We ran DFT-PBEsol on a (1 1 0)-oriented surface of Al2Co3Ti5 (P4/mmm) (film thickness 6.1 Å) and found that its density of states within about 0.2 eV of the Fermi energy is 0.954 states/eV per atom and its largest local spin magnetic moment μ_spin is 0.000 Bohr magnetons.

We ran DFT (r2SCAN) on CHfZr (P3m1) and found that its density of states within about 0.2 eV of the Fermi energy is 0.608 states/eV per atom and its average electron speed at the Fermi level is 3.407 10⁵ m/s.

We ran DFT-PBEsol on a (1 0 0)-oriented surface of As2CoU (P4/nmm) (film thickness 7.8 Å) and found that its density of states within about 0.2 eV of the Fermi energy is 1.700 states/eV per atom, its electron spin polarization in an energy window around EF is 56.75 % and its largest local spin magnetic moment μ_spin is 1.411 Bohr magnetons.

We ran HISS on LaPPd (P63/mmc) and found that its density of states within about 0.2 eV of the Fermi energy is 0.136 states/eV per atom.